Simulation summary

With r2SCAN + SOC, we obtain for ordered Cs₀.₅Li₀.₅NH₂ [P6₂22, #180] a valence-band spin splitting Δv of 0.00 meV and a spin-splitting energy ΔE (CB) of 0.00 meV.